{"compound": "slab model of the tetragonal HfO₂ (100) surface (P42/nmc, free-standing, 8 cation layers)", "system": "indexed on a 3.6 × 3.6 × 5.2 Å cell, with 3 HCl taken up on each face per 37 Å² cell", "method": "r2SCAN on r2SCAN+rVV10 geometries", "remark": "not checked against measurements; some molecules are loosely bound and turn easily; sensitive to the arrangement of H", "abs(E_vac(top face) − E_vac(bottom face)) [eV]": 0.00}
{"compound": "freestanding Hf₀.₅Zr₀.₅O₂ membrane with (110) faces and 8 cation layers, derived from the polar oIII polymorph (Pca2_1)", "system": "polar axis c, Hf and Zr in alternate planes, with 3 NH3 taken up on each face per 37 Å² cell", "method": "LDA on r2SCAN+rVV10 geometries", "remark": "not checked against measurements; some molecules are loosely bound and turn easily; sensitive to the arrangement of H", "abs(E_vac(top face) − E_vac(bottom face)) [eV]": 0.01}